Calculated properties

At the r²SCAN+rVV10 level, tricarbonyl(1,3-cyclohexadiene)ruthenium adsorbed on clean cobalt (0001) surface (0.84 nm² of surface per supercell) shows a shortest adsorbate–surface C–Co distance (C of the adsorbate, Co of the surface) of 1.85 Å, a shortest adsorbate–surface Ru–Co distance (Ru of the adsorbate, Co of the surface) of 2.57 Å, a shortest adsorbate–surface O–Co distance (O of the adsorbate, Co of the surface) of 2.15 Å, a percentage elongation of the most stretched Ru-C bond of the adsorbate of 13 % and a net Bader charge on the adsorbed molecule of -1.62 e.